DFT results

Formula, Space group, Method, avg. mh* [m₀]
CuSiBO₄, "I4̄, No. 82", "r2SCAN, averaged at 300 K", 12.26
needle-like SrHfSe₃, -, "r2SCAN+rVV10, averaged at 300 K", 0.44